Calculated properties

| Compound | Symmetry | Method | Density of states within about 0.4 eV of the Fermi level [states/eV per atom] |
|---|---|---|---|
| Bi4Al3N7 | R3m | MS-B86bl | 0.247 |